According to DFT-HSE06, KTl (Cmce) has a calculated widest DOS gap near the Fermi level EF of 0.353 eV and a calculated HOMO-LUMO energy gap ΔEHL of 0.353 eV.

According to TM, tin replacing niobium in NbS (P-3m1) (1 in 18) has a DOS near EF (about ±0.4 eV) of 0.585 states/eV per atom.

At the rVV10 level, Pb substituting for Bi in BiIn3Se6 (P21/m) (1 in 4) shows a ΔE_sub of 0.4 eV.

According to optB88-vdW, the (001) surface plane of InMnI3 (C2/m) (10.6 Å film) (remark: not the ground state) has a largest local spin magnetic moment μ_spin of 4.368 μB.